Ti₂PdSi₂ (space group P4/mbm), (100) surface plane, 6.2 Å film
functional: MS-B86bl
remark: doubtful: it includes the strain energy of another functional's geometry
surface energy σ: 2.1 J/m^2

HgZn₃Se₄ (space group P3m1), (112̄0) surface plane, 4.1 Å film
functional: optB88-vdW
remark: doubtful: it includes the strain energy of another functional's geometry
surface energy σ: 0.4 J/m^2

β-RbCrCl₃, (110) surface plane, 12.0 Å film
functional: r²SCAN
remark: not the ground state
surface energy σ: 0.1 J/m^2

SrPtZn (space group P6̄2m), (101̄0) surface plane, 12.5 Å film
functional: HSE
remark: doubtful: it includes the strain energy of another functional's geometry
surface energy σ: 0.8 J/m^2